DFT results

Q: What does DFT-LDA give for parallel-stacked bilayer ZnCl2 of CdI2 type with AbC–AbC layer sequence (sites lettered from the bottom, anions in capitals) (remark: not checked against measurements)?
A: The perpendicular distance between facing atomic planes of neighbouring layers is 2.992 angstrom, the interlayer shear frequency ω_S in the rigid-layer model is 16.6 cm^-1 and the layer-breathing phonon frequency with the layers treated as rigid is 34.7 cm^-1.

Q: What does ωB97X-D3(BJ) give for the gas-phase ligand-exchange TS for MoH3Cl2 + SiH4 → MoH4Cl + SiH3Cl (doublet path)?
A: The incipient Si–Cl bond distance is 2.21 angstrom and the MBO(Si···Cl) for the bond being formed is 0.75.

Task: estimate the r2SCAN meta-GGA result for an O atom (neighbours Ga at 1.92 Å (which has 4 O), Zn at 2.04 Å (4 O), Zn at 2.16 Å (5 O), In at 2.25 Å (5 O); 2.76 Å from the defect) at an O vacancy holding one H (charge +1; as H on metal; the missing O was bonded to 2 In and 2 Zn; nearest metals Zn at 1.8 Å, In at 2.2 Å, In at 2.2 Å, Zn at 2.9 Å and Zn at 3.5 Å) in amorphous mixed oxide of indium, gallium and zinc in the atomic proportions 5:1:3 (remark: such values missed their lab check; a learned potential made the glass).
Answer: C_Q(¹⁷O) 2.63 MHz and asymmetry parameter of the nuclear quadrupole interaction 0.46

Q: What does HSE06-D3(BJ)//r²SCAN+rVV10 give for the reaction O-SiMe(OMe)2* + O3 → O-Si(OMe)2(OOOMe)* (oxidant's insertion; following O-H* + SiMe(OMe)3 → O-SiMe(OMe)2* + MeOH; the grafted Si is bonded to one O of the surface) on α-cristobalite SiO2(101) with 4.9 single silanols per nm² (1.63 nm² cell) (remark: not checked against measurements; a spin crossing wasn't calculated; one determinant describes ozone poorly; other bonds change too)?
A: The surface reaction barrier from the adsorbed reactant, E_act is 1.32 eV, the saddle-point energy relative to the separated reactants is 1.10 eV, the reverse activation energy is 3.84 eV and the overall energy barrier (largest rise from any state to a later one) is 1.32 eV.

Q: What does r²SCAN ΔSCF on r²SCAN+rVV10 geometries give for an F atom (bonded to Ta, and to 2 Mo of the surface) of intact adsorbed TaF5 on adsorbate-free Mo (110) facet (coverage 0.89 per nm²) (remark: its lab check passed, but had no case like this; partly dissociated, with a bond stretched by over 18%)?
A: The F 1s binding energy (referenced to the Fermi level, calibrated to one measured line) is 684.45 eV.

Task: estimate the transition-state theory on r²SCAN+rVV10 result for the reaction In-O + H2S → In-SH + H-O of one molecule with one In-O bond in glassy In2O3 (at one 2.1 Å bond picked as typical, with the attacked In bonded to 5 O, and the leaving O to 4 In at angles of 99°, 106° and 126° to the bond) (remark: not checked against measurements; a learned potential made the glass; other bonds change too; no tunnelling or back reaction).
Answer: log10 of the pre-exponential factor in s⁻¹ at 25 °C, including the zero-point contribution 13.7, log10 of the pre-exponential factor in s⁻¹ at 400 °C, including the zero-point contribution 13.4 and log10 of the pre-exponential factor in s⁻¹ at 900 °C, including the zero-point contribution 13.3

Task: estimate the DFT-LDA result for lutetium-doped Hf0.5Zr0.5O2, antipolar orthorhombic phase (Pbca), 6.25% of cation sites doped, 1.56% of oxygen sites vacant as compensation (clamped to the polar phase's (001) plane at 0% biaxial strain, in its own lowest orientation, one quasi-random Hf15Zr15Lu2O63 cell) (remark: not checked against measurements).
Answer: shortest lattice parameter of the pseudocubic cell 5.007 angstrom, b_pc (a_pc ≤ b_pc ≤ c_pc) 5.027 angstrom and maximum pseudocubic lattice parameter 5.201 angstrom

Task: estimate the PBEsol on rescaled r²SCAN geometries result for the V_Al–F complex in Ti2AlC (P63/mmc, hexagonal) (remark: not checked against measurements).
Answer: log10 of the vacancy concentration per host atom required to trap 50% of the F at 100 °C -23.0, log10 of the vacancy concentration per host atom required to trap 50% of the F at 400 °C -12.9 and log10 of the vacancy concentration per host atom required to trap 50% of the F at 800 °C -8.2

Q: What does HSE06 + one-dimensional multiphonon theory give for a C substitutional next to a N substitutional in diamond cubic Si (Fd-3m, cubic) (net spin 1 μB at charge 0 and 0 μB at charge -1) (remark: from an extrapolated curve; other routes probably dominate; such values missed their lab check badly, and real capture can be far faster)?
A: The hole capture cross-section σ_p at 300 K via direct multiphonon emission, defect charge q = -1 before capture is 6.8e-18 cm², the hole capture cross-section σ_p at 150 K via direct multiphonon emission, defect charge q = -1 before capture is 2.1e-18 cm², the hole capture cross-section σ_p at 450 K via direct multiphonon emission, defect charge q = -1 before capture is 2.5e-17 cm², the direct multiphonon rate coefficient for hole capture at T = 300 K into the defect with initial charge q = -1 is 1.1e-10 cm³/s and the activation energy of the hole capture cross section near 300 K for charge state -1 is 0.07 eV.

Q: What does LAK on r²SCAN geometries give for an O atom (bonded to 2 Ga and 1 Zn; 3.80 Å from the defect) at interstitial H (charge -1; as a hydroxyl; nearest metals Zn at 2.4 Å, Zn at 2.4 Å, Zn at 2.5 Å, Zn at 2.6 Å and Ga at 2.7 Å) in amorphous gallium-zinc oxide (1:1 Ga:Zn) (remark: such values missed their lab check; a learned potential made the glass; metals trap two of the electrons; includes a lasting rearrangement of the glass)?
A: The C_Q(¹⁷O) is 4.65 MHz.

Task: estimate the rev-vdW-DF2 result for Al(C2H5)3 adsorbed on Al-terminated RuAl(100) carrying 2.5 preadsorbed C2H5C5H4 per nm² (1.61 nm² cell) (remark: this method missed its lab check on clean surfaces; the clean surface's cell may differ in width; it binds differently on the clean surface).
Answer: ΔE_ads relative to the clean surface (positive = weaker adsorption) 0.90 eV

Task: estimate the r²SCAN+rVV10//rev-vdW-DF2 result for AlH(CH3) adsorbed on Al/Ni-terminated NiAl(110) precovered with 2.4 dmap per nm² (1.64 nm² cell, dmap: 1-dimethylamino-2-propoxide) (remark: the same calculation in rev-vdW-DF2 missed its lab check on clean surfaces; the layer has a lower arrangement that the search missed).
Answer: reaction energy for formation from Al(s) and CH4(g) -1.23 eV

Q: What does r²SCAN+rVV10//rev-vdW-DF2 give for Cl transfer from adsorbed Al(CH3CH(CH2)CH3)2Cl to the Al-terminated Ni2Al3(10-11) surface to leave adsorbed Al(CH3CH(CH2)CH3)2 (remark: the same calculation in rev-vdW-DF2 missed its lab check)?
A: The forward barrier E_a,fwd, referenced to the adsorbed reactant is 0.28 eV and the transition-state energy relative to the gas-phase reactant is -1.80 eV.

Task: estimate the r2SCAN meta-GGA result for N_O + H near the interface of amorphous Al2O3 on amorphous In3GaZn2O8 (6.9 Å into the amorphous In3GaZn2O8 from interface 1) (remark: one site in one model; its depth differs with its charge; this method missed its lab check).
Answer: length of the O-H bond, charge +6 0.981 angstrom, harmonic O-H stretch wavenumber, charge state +6 3443 cm^-1, O-H stretching-mode wavenumber including anharmonicity, charge state +6 3178 cm^-1, harmonic O-D stretching-mode wavenumber in the +6 charge state 2506 cm^-1 and O-D local vibrational mode (LVM) frequency with anharmonic correction, charge state +6 2367 cm^-1

Task: estimate the r²SCAN+rVV10 result for t-PbZr0.5Ti0.5O3(001) (space group P4mm) between TiN(001) electrodes in short circuit (16 cation planes thick, ending in (Zr,Ti)O2 below and PbO above, ordered alloy, rock-salt TiN strained to fit the film, abrupt single-domain model, polarized toward the top interface, planes counted from the interface that the polarization points away from) (remark: not checked against measurements; the electrode is strained by up to 5.5%).
Answer: layer-averaged cation Bader charge (cation layer 1) 2.42 e, layer-averaged cation Bader charge (cation layer 2) 1.40 e, layer-averaged cation Bader charge (cation layer 3) 2.45 e, layer-averaged cation Bader charge (cation layer 4) 1.40 e, layer-averaged cation Bader charge (cation layer 5) 2.45 e and layer-averaged cation Bader charge (cation layer 6) 1.40 e

Q: What does r²SCAN ΔSCF give for a substitutional Ti impurity at the Zr site next to the O self-interstitial in monoclinic ZrO2 (charge -2, atom: Ti with 7 O at 1.86 to 2.62 Å, part of the defect) (remark: such values missed their lab check, which had only other elements)?
A: The Ti 2p core-level binding energy shift relative to substitutional Ti on the Zr site in charge state 0 is -0.56 eV, the Ti 2p initial-state CLS vs. Ti_Zr (q = 0) is -0.59 eV and the final-state contribution to the Ti 2p core-level shift relative to Ti on the Zr site in charge state 0 is 0.03 eV.